{"formula": "IrSi", "sg": "Pnma", "case": "(100) surface, MnP-type structure, axes b < a < c, 16.6 Å slab, with a stepped cut in a cell of 6.50 × 7.06 Å at 63°, on one of the slab's two faces, for the Ir atom 0.64 Å below the outermost atom", "xc": "r²SCAN", "net Bader charge [e]": -1.14, "minimum Ir-Si distance [angstrom]": 2.316}
{"formula": "wurtzite gallium nitride", "sg": "No. 186", "case": "defect pair of a vacancy on the N sublattice and a B substitutional on Ga, charge +3, Cs symmetry, local vibrational mode: the 3rd highest of 9, mostly of atoms other than the defect's B", "xc": "RPBE at r2SCAN's lattice", "mode frequency (harmonic) [cm-1]": 821}
{"formula": "anatase (titanium dioxide)", "case": "Cu substitutional on Ti, net spin 3 μB at charge 0 and 2 μB at charge -1", "xc": "DD-r2SCAN", "remark": "the same atoms are lower as another defect; from an extrapolated curve; such values missed their lab check", "ΔE_rel at q = 0, initial geometry q = -1 [eV]": 1.12, "S_HR in charge state 0, from the geometry of charge state -1": 26}
{"formula": "Ni atom dissolved interstitially in amorphous GeO₂", "case": "charge +2, Fermi level at mid-gap, mean over cells' lowest sites", "xc": "r2SCAN+rVV10 on r2SCAN geometries", "remark": "not checked against measurements; a learned potential made the glass", "insertion energy relative to bulk Ni [eV]": 0.17, "E_sol vs. isolated Ni atom [eV]": -4.68}
{"formula": "α-quartz silica", "case": "defect pair of a Zr substitutional on Si and a Mg substitutional on Si, charge -2, atom: O with 1 Zr at 1.84 Å and 1 Mg at 1.92 Å, 1.8 Å from the defect", "xc": "r²SCAN", "QTAIM atomic charge of O in the ground state [e]": -1.27, "Δq_Bader(O) relative to the pristine bulk [e]": 0.35}
{"formula": "cell of 16 MgO formula units in the NaCl structure with 4 Be substituting for Mg", "case": "one quasi-random cell, (001) film clamped to the lattice of TiN, space group P1, pseudocubic axes a ≤ b", "xc": "GGA-PBEsol", "remark": "not checked against measurements; the film keeps a shear from its dopants' order", "cell parameter a [angstrom]": 4.192, "lattice parameter b [angstrom]": 4.197, "lattice parameter c [angstrom]": 4.176}
{"formula": "C-type yttrium oxide", "case": "Au at an interstitial site, in the lowest form on its migration path", "xc": "HSE", "remark": "a rival form or path lies close; not checked against measurements", "P_min (q = -1, E_F at VBM), lowest principal value of the elastic dipole tensor P_ij (P > 0 for expansion) [eV]": 13.2, "intermediate principal double-force moment of the defect (elastic dipole, positive = expansive), charge -1, Fermi level at the top of the valence band [eV]": 26.1, "highest principal component of the elastic dipole tensor, P_max (charge state -1, Fermi level at the valence band maximum, positive for expansion of the host) [eV]": 29.2}
{"formula": "a-GaZnO (Ga:Zn = 1:5)", "case": "O atom (bonded to 4 Zn; 3.23 Å from the defect) at an O vacancy (charge 0; the missing O was bonded to 1 Ga and 3 Zn; nearest metals Ga at 1.5 Å, Zn at 1.6 Å, Zn at 2.7 Å, Zn at 2.8 Å and Zn at 3.1 Å)", "xc": "r²SCAN", "remark": "not checked against measurements; a learned potential made the glass; with the core hole its sign may differ", "O 1s binding energy shift in the initial-state approximation, relative to the O mean in the pristine film [eV]": 0.05, "O 1s binding energy shift without final-state effects, relative to the same atom in the absence of the defect [eV]": -0.31}
{"formula": "freestanding (011)-oriented HfO₂ thin film 8 cation layers thick, cut from the ferroelectric orthorhombic Pca2_1 phase", "case": "polar axis c, with 1 HCl taken up on each face per 37 Å² cell", "xc": "one-shot HSE06 on r2SCAN+rVV10 orbitals and geometries", "remark": "not checked against measurements; the bare film is only metastable; it may have no barrier to the lower form; sensitive to the arrangement of H; only metastable", "ΔIP vs. bare film (bulk VBM reference, mean of both surfaces) [eV]": 2.02}
{"formula": "a-GaZnO (Ga:Zn = 1:1)", "case": "Zn atom (bonded to 5 O and 1 H; to 4 O without the defect; 1.80 Å from the defect) at interstitial H (charge -1; as H on metal; nearest metals Zn at 1.6 Å, Zn at 1.8 Å, Ga at 3.1 Å, Ga at 3.2 Å and Zn at 3.3 Å)", "xc": "r²SCAN", "remark": "not checked against measurements; a learned potential made the glass; usually not the lowest form at this charge; without the cell's charged background, about 0.2 eV higher per unit of positive charge; with the core hole its sign may differ", "Zn 1s binding energy shift in the initial-state approximation, relative to the Zn mean in the pristine film [eV]": 0.20, "Zn 1s binding energy shift without final-state effects, relative to the same atom in the absence of the defect [eV]": 0.10}
{"formula": "sinoite (disilicon dinitride oxide)", "case": "Bi substitutional on Si, net spin 0 μB at charge +1 and 1 μB at charge 0", "xc": "DD-r2SCAN", "total mass-weighted distortion ΔQ (+1/0) [amu^½ Å]": 4.15, "maximum ionic displacement between the +1 and 0 charge states [angstrom]": 0.42}
{"formula": "wurtzite aluminum nitride", "sg": "No. 186", "case": "defect pair of a Ti substitutional on Al and a Li substitutional on Al, charge 0, spin 1/2, about Cs symmetry, nucleus: N with 4 Al at 1.89 to 1.90 Å, 2.89 Å from the atom with the most spin", "xc": "HSE", "smallest-magnitude principal value of the ¹⁴N hyperfine tensor [MHz]": 1.06, "¹⁴N HFC principal value A_ii (second largest in magnitude) [MHz]": 1.11, "largest-magnitude principal value of the ¹⁴N hyperfine tensor [MHz]": 8.62, "core-polarization contribution to the ¹⁴N isotropic hyperfine coupling constant [MHz]": -2.33}
{"formula": "Bi_Ta substitutional defect in amorphous Ta₄N", "case": "mean over sites", "xc": "PBEsol on r2SCAN geometries", "remark": "not checked against measurements; a learned potential made the glass; some hops differ from the host atom's; only 2 sites gave a value; sites were chosen for an easy hop of the host's atom", "E_bind to an adjacent Ta vacancy (> 0 for attraction) [eV]": 0.59}
{"formula": "[CH3][N]1[SiH]2[N]([CH3])[C]12[CH3] adsorbed on Ni/Si-terminated NiSi(010) (axes b < a < c)", "xc": "r2SCAN+rVV10//rev-vdW-DF2", "remark": "the same calculation in rev-vdW-DF2 missed its lab check on binding energies; a pose with a barely broken bond is lower; some starts fell apart, so it may be short-lived", "adsorption free energy in the harmonic approximation at 200 °C and 10 Pa [eV]": -2.08, "adsorption free energy in the harmonic approximation at 300 °C and 10 Pa [eV]": -1.72, "adsorption free energy in the harmonic approximation at 400 °C and 10 Pa [eV]": -1.38}
{"formula": "(111) face of bare rhodium", "case": "ordered monolayer of the thiol C12H23F3S (R-SH → RS* + ½ H2, R = 12,12,12-trifluorododecyl), 4.02 molecules per nm², 1 per cell", "xc": "r2SCAN+rVV10 on rev-vdW-DF2 geometries", "remark": "not checked against measurements", "monolayer formation energy per molecule from the uncoated substrate and the vapor (negative values favorable) [eV]": -3.28, "φ (uncoated substrate) [eV]": 5.24}
{"formula": "pristine CoSi₂(111) terminated by a complete Si–Co–Si triple layer", "case": "surface Co atom (bonded to 7 Si, and to Br of the adsorbate; 0.5 Å below the adsorbate-free surface's top heavy atom; one of 2 alike) beside reacted SiBr4 (split into Br2Si (on Co and Si) and 2 × Br (on Co and Si)), coverage 0.91 per nm²", "xc": "PBEsol ΔSCF on r2SCAN+rVV10 geometries", "remark": "its lab check passed, but had no case like this; its calibration, in a metal, may not carry over; other products may be lower", "E_B(Co 2p3/2) (E_F = 0, calibrated to one experimental line) [eV]": 778.35}